Relaxed structures from a DFT study of F on O's site in amorphous Ga-Zn oxide (Ga:Zn = 5:1)

They can include metastable forms and reference structures, such as a clean host or a free molecule. Learned potentials proposed many of the starting structures, and made any amorphous part.

A periodic cell (FGa60O101Zn12, charge +1), relaxed in r2SCAN:
174
Lattice="12.803 0 0 0 12.803 0 0 0 12.803" pbc="T T T"
O 2.421 8.182 0.033
O 0.435 2.081 0.071
Zn 11.793 10.634 0.106
Ga 9.572 3.127 0.277
Ga 2.384 9.968 0.278
O 10.125 1.41 0.411
Ga 3.91 7.217 0.402
O 5.344 0.216 0.567
O 7.615 6.339 0.559
O 9.042 11.759 0.608
Ga 2.16 2.164 0.792
O 11.054 4.22 0.777
O 10.435 9.282 0.837
O 12.651 7.315 0.944
Ga 6.833 7.983 0.865
Ga 7.165 12.47 0.939
O 5.485 4.214 1.025
Ga 5.824 2.086 1.154
O 11.945 12.253 1.282
O 2.299 0.345 1.4
O 3.835 10.521 1.413
O 1.033 10.473 1.473
O 8.346 3.611 1.578
Ga 7.06 4.95 1.586
Zn 1.132 5.908 1.559
Ga 4.003 12.357 1.628
O 5.141 8.002 1.661
Ga 8.683 10.118 1.653
O 3.063 6.116 1.841
Ga 10.188 12.681 1.788
O 7.329 1.283 2.008
Ga 11.373 8.118 1.972
O 4.353 2.23 2.229
O 1.92 3.36 2.187
O 7.027 11.16 2.242
Ga 0.761 12.358 2.231
Zn 3.825 4.173 2.267
O 7.989 8.517 2.338
Ga 11.001 4.986 2.468
O 10.273 6.746 2.723
Ga 4.407 9.3 2.804
O 9.86 11.008 2.864
Ga 8.658 2.359 2.993
O 12.725 5.335 2.963
Ga 1.124 9.57 3.124
O 9.976 1.015 3.211
O 0.119 1.132 3.196
O 7.269 5.726 3.216
O 2.688 8.62 3.309
O 4.674 12.575 3.326
Ga 8.572 7.127 3.363
O 10.138 3.821 3.523
O 12.337 8.691 3.48
Ga 3.352 6.699 3.611
Ga 1.265 2.528 3.692
O 1.173 11.347 3.813
Ga 4.407 1.476 3.923
O 4.395 5.068 3.927
Ga 6.306 11.604 3.917
O 4.838 7.673 4.265
O 5.177 10.142 4.275
Ga 11.392 0.901 4.47
O 2.836 2.203 4.628
Ga 6.216 6.461 4.56
Ga 9.741 10.752 4.647
Ga 0.341 5.274 4.736
O 8.217 2.704 4.77
O 1.962 6.212 4.801
O 5.451 2.559 4.98
O 7.807 7.383 5.003
O 0.509 3.485 5.095
O 7.9 10.789 5.128
O 6.517 0.142 5.194
Zn 11.474 7.942 5.182
Ga 9.805 3.559 5.315
O 10.041 9.117 5.428
O 10.778 12.082 5.384
Ga 1.428 12.214 5.392
Ga 4.747 4.182 5.534
O 0.076 0.633 5.715
O 10.964 2.206 5.745
O 11.983 6.202 5.788
Ga 4.678 9.049 5.765
O 3.038 0.06 5.861
Ga 6.999 1.862 5.885
O 5.827 5.567 6.113
Zn 8.082 8.945 6.066
Ga 2.314 6.889 6.447
F 1.221 8.474 6.374
Ga 3.034 2.006 6.543
Ga 12.647 2.414 6.632
O 9.678 4.844 6.561
O 3.462 10.253 6.604
Ga 7.395 11.915 6.592
O 3.929 7.574 6.705
O 0.672 11.167 6.766
O 3.552 3.823 6.873
O 6.155 8.661 6.944
Ga 11.797 12.085 6.938
O 8.139 0.724 7.091
Ga 4.06 12.123 7.189
O 6.669 3.103 7.314
O 5.731 11.433 7.362
O 1.482 1.861 7.53
Ga 11.297 5.384 7.462
Ga 5.58 6.806 7.531
Ga 1.887 9.987 7.452
O 4.399 1.225 7.611
Zn 8.107 4.455 7.749
O 12.299 3.825 7.814
O 8.001 10.503 7.843
O 1.802 6.088 7.95
O 7.258 6.157 8.216
O 12.075 0.655 8.257
O 10.931 11.073 8.304
O 11.991 7.02 8.379
Ga 6.23 9.984 8.45
Ga 5.545 2.331 8.557
Zn 3.308 4.779 8.57
O 9.535 8.266 8.556
O 2.802 11.873 8.661
Ga 1.224 0.385 8.782
Ga 8.452 1.3 8.817
O 9.126 2.983 8.777
Ga 9.491 10.099 8.84
O 4.513 6.318 8.993
Ga 0.877 7.278 8.967
O 1.449 9.114 9.013
O 10.236 5.399 9.136
Ga 7.991 7.447 9.215
Zn 0.471 3.217 9.408
O 6.727 1.27 9.521
O 6.586 8.534 9.598
Ga 10.633 7.125 9.694
Ga 11.333 12.362 9.661
O 0.381 11.816 9.779
O 9.519 0.239 9.872
O 4.545 3.238 9.851
Ga 10.159 3.791 10.032
O 2.093 4.142 9.987
O 5.369 10.715 10.039
O 1.495 1.564 10.159
Ga 3.848 11.694 10.256
Ga 1.159 10.34 10.411
Ga 3.124 2.232 10.577
O 4.245 0.603 10.737
Ga 5.179 6.544 10.657
O 1.119 6.874 10.741
O 9.204 10.305 10.655
O 11.802 3.353 10.771
O 8.825 7.095 10.813
O 6.266 5.122 11.043
Ga 6.046 0.845 11.196
O 11.271 7.872 11.204
Ga 2.069 5.37 11.313
Zn 6.298 9.536 11.301
O 2.682 10.821 11.402
Ga 9.133 12.016 11.447
O 9.084 3.918 11.532
O 11.144 12.08 11.538
Zn 8.053 5.537 11.621
O 7.333 12.501 11.834
Ga 5.092 3.931 11.861
O 3.805 5.711 11.867
Zn 9.49 8.71 11.855
O 0.34 9.665 11.879
Ga 0.135 7.818 12.019
O 5.331 7.841 11.955
O 6.188 2.417 12.16
O 3.349 2.86 12.328
Zn 11.889 0.806 12.514
Ga 12.459 3.703 12.474
O 0.97 4.928 12.682
O 7.626 9.369 12.73

A periodic cell (FGa60O101Zn12, charge +1), relaxed in HSE06:
174
Lattice="12.803 0 0 0 12.803 0 0 0 12.803" pbc="T T T"
O 2.427 8.196 0.04
O 0.435 2.085 0.064
Zn 11.777 10.644 0.098
Ga 9.572 3.134 0.287
Ga 2.395 9.975 0.287
O 10.119 1.419 0.423
Ga 3.906 7.223 0.398
O 5.35 0.207 0.584
O 7.593 6.334 0.559
O 9.044 11.759 0.61
Ga 2.153 2.157 0.788
O 11.06 4.212 0.787
O 10.432 9.284 0.842
O 12.641 7.318 0.932
Ga 6.834 7.984 0.868
Ga 7.17 12.469 0.944
O 5.486 4.199 1.021
Ga 5.829 2.072 1.158
O 11.946 12.255 1.288
O 2.304 0.347 1.408
O 3.836 10.529 1.424
O 1.046 10.482 1.475
O 8.342 3.608 1.584
Ga 7.053 4.942 1.583
Zn 1.129 5.921 1.55
O 5.139 8.018 1.645
Ga 4.007 12.36 1.642
Ga 8.688 10.121 1.654
O 3.063 6.125 1.845
Ga 10.188 12.679 1.792
O 7.34 1.282 2.003
Ga 11.371 8.118 1.967
O 4.375 2.226 2.243
O 1.935 3.341 2.189
O 7.039 11.166 2.25
Ga 0.765 12.356 2.233
Zn 3.83 4.168 2.268
O 7.997 8.515 2.325
Ga 11.008 4.988 2.472
O 10.27 6.744 2.711
Ga 4.402 9.296 2.805
O 9.855 11.014 2.867
Ga 8.663 2.352 2.994
O 12.728 5.339 2.965
Ga 1.127 9.576 3.121
O 9.991 1.022 3.207
O 0.132 1.126 3.208
O 7.253 5.733 3.204
Ga 8.567 7.117 3.342
O 2.688 8.627 3.311
O 4.677 12.575 3.338
O 10.129 3.835 3.523
O 12.342 8.691 3.466
Ga 3.354 6.695 3.612
Ga 1.28 2.52 3.695
O 1.168 11.347 3.816
Ga 4.419 1.476 3.93
O 4.377 5.059 3.935
Ga 6.306 11.601 3.92
O 4.84 7.669 4.252
O 5.18 10.135 4.272
Ga 11.4 0.902 4.472
O 2.843 2.182 4.636
Ga 6.218 6.467 4.559
Ga 0.351 5.281 4.735
Ga 9.746 10.76 4.65
O 8.227 2.693 4.77
O 1.963 6.229 4.808
O 5.455 2.557 4.991
O 7.814 7.378 4.981
O 0.529 3.493 5.085
O 7.909 10.794 5.136
O 6.533 0.141 5.189
Zn 11.487 7.953 5.179
Ga 9.809 3.557 5.309
O 10.048 9.126 5.421
O 10.783 12.087 5.387
Ga 1.422 12.215 5.393
Ga 4.749 4.18 5.535
O 0.075 0.633 5.717
O 10.984 2.219 5.73
O 11.985 6.2 5.783
Ga 4.684 9.054 5.767
O 3.031 0.047 5.871
Ga 7.006 1.86 5.886
Zn 8.083 8.945 6.04
O 5.826 5.57 6.104
Ga 2.317 6.92 6.444
F 1.229 8.495 6.382
Ga 3.038 1.997 6.549
Ga 12.664 2.427 6.615
O 9.689 4.827 6.566
O 3.469 10.246 6.622
Ga 7.395 11.918 6.595
O 3.945 7.572 6.688
O 0.671 11.173 6.769
O 3.562 3.811 6.874
O 6.162 8.663 6.936
Ga 11.798 12.088 6.942
O 8.133 0.725 7.098
Ga 4.057 12.117 7.193
O 6.672 3.091 7.32
O 5.731 11.434 7.356
O 1.479 1.85 7.52
Ga 11.304 5.38 7.459
Ga 5.586 6.808 7.527
Ga 1.892 10.014 7.473
O 4.396 1.216 7.615
O 12.315 3.828 7.803
Zn 8.111 4.452 7.753
O 1.809 6.126 7.947
O 7.999 10.521 7.854
O 7.261 6.162 8.209
O 12.076 0.644 8.265
O 10.928 11.075 8.304
O 11.99 7.018 8.38
Ga 6.235 9.992 8.444
Ga 5.543 2.322 8.556
Zn 3.289 4.79 8.557
O 9.532 8.273 8.561
O 2.796 11.865 8.662
Ga 1.213 0.386 8.781
Ga 8.45 1.3 8.821
O 9.117 2.983 8.805
Ga 9.487 10.104 8.839
O 4.521 6.312 8.984
Ga 0.871 7.293 8.97
O 1.441 9.127 9.019
O 10.251 5.394 9.135
Ga 7.986 7.453 9.205
Zn 0.473 3.224 9.411
O 6.726 1.268 9.523
O 6.592 8.545 9.578
Ga 10.625 7.124 9.682
Ga 11.329 12.356 9.66
O 0.38 11.818 9.785
O 9.515 0.234 9.869
O 4.544 3.214 9.859
Ga 10.157 3.799 10.045
O 2.09 4.162 9.982
O 5.355 10.703 10.03
O 1.509 1.57 10.143
Ga 3.841 11.68 10.257
Ga 1.15 10.343 10.423
Ga 3.138 2.206 10.581
O 4.251 0.581 10.746
Ga 5.149 6.515 10.662
O 1.106 6.887 10.744
O 9.216 10.311 10.652
O 11.801 3.363 10.774
O 8.812 7.087 10.798
O 6.244 5.107 11.051
Ga 6.051 0.838 11.192
O 11.249 7.861 11.199
Ga 2.055 5.38 11.309
Zn 6.273 9.506 11.291
O 2.673 10.818 11.407
Ga 9.131 12.016 11.443
O 9.094 3.933 11.547
O 11.137 12.093 11.536
Zn 8.034 5.539 11.617
Zn 9.473 8.707 11.847
O 7.337 12.505 11.842
Ga 5.087 3.907 11.865
O 3.784 5.714 11.87
O 5.315 7.825 11.938
O 0.317 9.664 11.874
Ga 0.105 7.824 12.01
O 6.18 2.4 12.166
O 3.348 2.844 12.326
Zn 11.876 0.813 12.531
Ga 12.458 3.705 12.475
O 0.966 4.929 12.678
O 7.616 9.361 12.722

A periodic cell (FGa60O101Zn12, charge -1), relaxed in r2SCAN:
174
Lattice="12.803 0 0 0 12.803 0 0 0 12.803" pbc="T T T"
O 0.436 2.075 0.036
Zn 11.799 10.618 0.049
O 2.39 8.161 0.087
Ga 2.416 9.956 0.243
Ga 9.581 3.139 0.297
O 10.142 1.421 0.429
Ga 3.914 7.21 0.376
O 7.589 6.327 0.542
O 5.377 0.244 0.58
O 9.045 11.769 0.602
Ga 2.15 2.168 0.79
O 11.063 4.22 0.789
O 10.454 9.273 0.847
O 12.639 7.285 0.905
Ga 7.192 12.504 0.945
O 5.545 4.218 1.076
Ga 6.955 7.956 1.056
Ga 5.856 2.15 1.181
O 11.954 12.22 1.237
O 2.313 0.339 1.35
O 1.085 10.496 1.437
O 3.878 10.511 1.389
O 8.371 3.619 1.61
Zn 1.14 5.922 1.561
O 5.186 8.016 1.588
Ga 8.72 10.136 1.648
Ga 4.009 12.353 1.575
Ga 7.114 4.992 1.683
Ga 10.216 12.692 1.781
O 3.082 6.125 1.853
O 7.347 1.304 2.025
Ga 11.408 8.096 1.99
O 4.343 2.235 2.213
O 1.903 3.337 2.197
Zn 3.806 4.179 2.244
O 7.026 11.19 2.247
Ga 0.772 12.36 2.198
Ga 10.996 4.997 2.493
O 8.032 8.582 2.459
O 10.274 6.734 2.668
Ga 4.47 9.261 2.795
O 9.866 11.062 2.837
Ga 8.704 2.351 3.011
O 12.735 5.33 2.966
O 0.078 1.135 3.065
Ga 1.209 9.594 3.083
O 9.993 0.981 3.241
O 7.395 5.842 3.248
O 2.758 8.646 3.327
O 4.619 12.582 3.304
O 12.469 8.67 3.424
O 10.184 3.769 3.536
Ga 1.197 2.498 3.701
Ga 3.373 6.676 3.663
Ga 8.836 7.451 3.686
O 1.225 11.364 3.795
Ga 4.34 1.487 3.904
O 4.35 5.02 3.928
Ga 6.211 11.655 3.855
O 4.918 7.659 4.169
O 5.23 10.125 4.278
Ga 11.419 0.799 4.497
Ga 6.286 6.455 4.55
O 2.791 2.195 4.626
O 9.953 8.746 4.624
Ga 9.818 10.602 4.58
Ga 0.376 5.283 4.748
O 8.217 2.688 4.779
O 1.931 6.301 4.802
O 5.432 2.505 4.981
O 0.459 3.484 5.089
O 6.606 0.074 5.157
O 7.781 7.371 5.194
Zn 11.66 8.018 5.209
Ga 9.839 3.491 5.326
O 8.079 10.704 5.277
O 10.91 11.899 5.359
Ga 1.499 12.246 5.38
O 0.21 0.721 5.534
Ga 4.74 4.16 5.521
O 3.145 0.046 5.82
O 10.939 2.098 5.768
O 11.994 6.195 5.798
Ga 4.641 9.031 5.773
Ga 6.99 1.832 5.881
O 5.871 5.505 6.071
Zn 7.869 8.977 6.157
Ga 2.103 7.297 6.383
F 11.823 9.565 6.397
Ga 3.062 1.962 6.546
O 3.937 7.435 6.51
Ga 12.64 2.309 6.626
O 9.696 4.795 6.551
O 3.458 10.212 6.642
Ga 7.416 11.879 6.609
O 0.889 11.248 6.844
O 3.583 3.77 6.877
Ga 11.838 11.57 6.948
O 6.062 8.664 7.025
O 8.115 0.706 7.095
Ga 1.717 9.579 7.063
Ga 4.021 12.041 7.222
O 6.678 3.08 7.312
Ga 11.317 5.346 7.449
O 5.739 11.423 7.379
O 1.496 1.814 7.507
Ga 5.515 6.752 7.469
O 4.43 1.207 7.615
Zn 8.107 4.448 7.724
O 12.272 3.745 7.809
O 1.75 6.174 7.804
O 7.979 10.477 7.925
O 12.109 0.447 8.088
O 7.2 6.126 8.21
Zn 3.132 4.886 8.402
O 11.972 6.939 8.416
Ga 6.196 9.993 8.523
O 10.931 10.941 8.457
Ga 5.528 2.342 8.559
O 9.493 8.219 8.55
Ga 1.243 0.317 8.732
O 2.869 11.978 8.735
Ga 8.43 1.285 8.817
O 9.111 2.96 8.785
O 4.443 6.312 8.935
Ga 0.871 7.284 8.944
O 1.361 9.117 8.925
Ga 9.444 10.029 8.935
O 10.182 5.363 9.116
Ga 7.946 7.398 9.219
Zn 0.473 3.186 9.393
O 6.714 1.274 9.533
O 6.59 8.525 9.637
Ga 11.355 12.366 9.621
Ga 10.602 7.078 9.694
O 9.52 0.215 9.835
O 4.564 3.2 9.909
O 2.079 4.177 9.912
O 0.4 11.862 9.87
Ga 10.141 3.775 10.036
O 1.491 1.569 10.107
O 5.405 10.731 10.111
Ga 1.175 10.316 10.323
Ga 3.869 11.705 10.287
Ga 3.121 2.203 10.57
Ga 5.108 6.534 10.599
O 1.139 6.874 10.724
O 9.16 10.272 10.731
O 4.242 0.599 10.833
O 11.792 3.354 10.77
O 8.811 7.062 10.81
O 6.236 5.146 11.01
Ga 6.046 0.877 11.219
O 11.252 7.835 11.201
Ga 2.061 5.346 11.288
Zn 6.266 9.45 11.372
O 2.696 10.764 11.367
Ga 9.14 12.02 11.439
O 9.073 3.907 11.545
O 11.121 12.091 11.515
Zn 8.012 5.515 11.623
Ga 5.078 3.936 11.835
O 5.141 7.872 11.831
O 0.339 9.655 11.82
O 7.364 12.56 11.841
O 3.794 5.656 11.866
Zn 9.486 8.656 11.893
Ga 0.136 7.815 11.994
O 6.2 2.451 12.177
O 3.321 2.871 12.319
Zn 11.898 0.792 12.494
Ga 12.455 3.703 12.476
O 0.978 4.916 12.675
O 7.633 9.311 12.792

A periodic cell (FGa60O101Zn12, charge -1), relaxed in HSE06:
174
Lattice="12.803 0 0 0 12.803 0 0 0 12.803" pbc="T T T"
O 0.435 2.081 0.031
Zn 11.78 10.624 0.043
O 2.403 8.17 0.095
Ga 9.582 3.14 0.299
Ga 2.431 9.957 0.253
O 10.13 1.421 0.438
Ga 3.913 7.21 0.376
O 7.575 6.322 0.531
O 5.381 0.237 0.6
O 9.041 11.766 0.615
Ga 2.141 2.165 0.784
O 11.071 4.203 0.792
O 12.629 7.289 0.89
O 10.45 9.274 0.862
Ga 6.95 7.951 1.047
Ga 7.195 12.502 0.952
O 5.548 4.204 1.063
Ga 5.861 2.138 1.178
O 11.95 12.215 1.253
O 2.315 0.342 1.351
O 1.101 10.504 1.437
O 3.884 10.517 1.4
Zn 1.138 5.938 1.546
O 8.37 3.609 1.607
O 5.184 8.022 1.58
Ga 4.005 12.357 1.581
Ga 7.113 4.98 1.664
Ga 8.718 10.133 1.659
Ga 10.212 12.683 1.795
O 3.084 6.129 1.86
O 7.353 1.302 2.023
Ga 11.41 8.094 1.991
O 4.364 2.237 2.22
O 1.918 3.32 2.199
Zn 3.814 4.179 2.241
Ga 0.776 12.357 2.198
O 7.019 11.196 2.257
O 8.026 8.575 2.445
Ga 11.007 4.989 2.487
O 10.276 6.718 2.636
Ga 4.474 9.25 2.799
O 9.837 11.072 2.857
Ga 8.71 2.346 3.01
O 12.74 5.335 2.962
O 0.093 1.13 3.07
Ga 1.221 9.601 3.078
O 10.013 0.993 3.237
O 7.376 5.836 3.221
O 2.765 8.653 3.331
O 4.594 12.591 3.318
O 12.493 8.662 3.406
O 10.176 3.781 3.533
Ga 8.843 7.434 3.649
Ga 1.211 2.49 3.7
Ga 3.384 6.67 3.664
O 1.228 11.366 3.793
Ga 6.173 11.675 3.84
Ga 4.339 1.503 3.904
O 4.351 5.007 3.936
O 4.923 7.65 4.163
O 5.246 10.116 4.276
Ga 11.432 0.804 4.498
Ga 6.286 6.441 4.535
O 9.979 8.725 4.547
O 2.796 2.192 4.635
Ga 9.862 10.582 4.595
Ga 0.39 5.293 4.74
O 8.227 2.675 4.776
O 1.944 6.309 4.806
O 5.441 2.486 4.994
O 6.667 0.039 5.145
O 0.477 3.495 5.073
O 7.805 7.329 5.162
Zn 11.669 8.012 5.193
Ga 9.843 3.489 5.318
O 10.945 11.903 5.347
O 8.192 10.662 5.411
Ga 1.489 12.245 5.38
O 0.226 0.742 5.528
Ga 4.753 4.147 5.526
O 3.127 0.047 5.835
O 10.96 2.113 5.756
O 12.002 6.189 5.79
Ga 4.653 9.054 5.788
Ga 7.006 1.817 5.881
O 5.862 5.511 6.063
Zn 7.856 8.925 6.114
Ga 2.122 7.307 6.382
F 11.767 9.569 6.378
O 3.954 7.462 6.515
Ga 3.06 1.957 6.555
Ga 12.663 2.34 6.601
O 9.704 4.781 6.55
O 3.452 10.219 6.642
Ga 7.434 11.869 6.641
O 0.871 11.232 6.823
O 3.591 3.764 6.876
O 6.09 8.675 7.018
Ga 11.832 11.579 6.958
O 8.105 0.715 7.105
Ga 1.72 9.587 7.072
Ga 4.012 12.045 7.226
O 6.677 3.073 7.309
O 5.722 11.411 7.348
Ga 11.319 5.346 7.441
O 1.491 1.82 7.508
Ga 5.521 6.757 7.465
O 4.427 1.204 7.617
Zn 8.109 4.448 7.725
O 12.286 3.758 7.794
O 1.754 6.202 7.807
O 12.114 0.428 8.096
O 7.944 10.605 8.066
O 7.203 6.139 8.198
Zn 3.122 4.894 8.39
O 11.959 6.949 8.407
O 9.464 8.249 8.545
Ga 6.196 10.027 8.539
O 10.924 10.943 8.461
Ga 5.531 2.334 8.555
Ga 1.232 0.324 8.738
O 2.86 11.989 8.737
Ga 8.433 1.284 8.826
O 9.101 2.963 8.809
O 4.454 6.303 8.927
Ga 0.854 7.297 8.939
O 1.351 9.126 8.93
Ga 9.43 10.054 8.956
O 10.191 5.365 9.109
Ga 7.923 7.42 9.209
Zn 0.48 3.197 9.389
O 6.715 1.272 9.534
O 6.569 8.538 9.625
Ga 11.355 12.358 9.629
Ga 10.577 7.089 9.669
O 9.526 0.223 9.847
O 4.564 3.175 9.914
O 2.076 4.199 9.905
O 0.4 11.864 9.88
Ga 10.141 3.787 10.041
O 1.503 1.577 10.1
O 5.377 10.731 10.118
Ga 1.158 10.313 10.335
Ga 3.846 11.7 10.291
Ga 3.134 2.178 10.577
Ga 5.083 6.509 10.603
O 1.117 6.884 10.721
O 4.247 0.581 10.846
O 11.793 3.369 10.765
O 8.79 7.061 10.786
O 9.195 10.279 10.757
O 6.216 5.132 11.013
Ga 6.052 0.867 11.214
O 11.219 7.816 11.19
Ga 2.047 5.36 11.279
Zn 6.239 9.433 11.369
O 2.678 10.76 11.373
Ga 9.144 12.025 11.447
O 11.121 12.104 11.522
O 9.086 3.922 11.553
Zn 7.998 5.516 11.608
Ga 5.073 3.914 11.834
O 5.137 7.849 11.826
O 0.307 9.646 11.813
O 3.776 5.657 11.865
Zn 9.469 8.65 11.896
O 7.369 12.563 11.853
Ga 0.092 7.814 11.977
O 6.193 2.433 12.177
O 3.321 2.857 12.318
Zn 11.884 0.798 12.524
Ga 12.456 3.705 12.468
O 0.976 4.917 12.668
O 7.62 9.304 12.788
